DFT results

| compound | space group | system | theory | result |
|---|---|---|---|---|
| F1 H1 Zn1 | Pmn21 | - | GGA-PBEsol | hole mass (harmonic mean over directions) 0.538 m_e; median energy of the optical transitions 5.559 eV |
| Ag1 Cl3 K1 | R-3c | +1.6% (0001) biaxial strain | PET-OMat-S (machine-learned potential) | energy relative to the unstrained cell 1.805 meV/atom; mean in-plane stress, positive in tension 0.670 GPa |
| Fe4 Mn1 Pt3 | Pmmm | - | GGA-PBEsol | volume 13 Å³ per atom |
| Ca1 P4 | P21/c | - | PET-OMAD-S+D3(BJ) (machine-learned potential) | formation energy -0.5 eV per atom |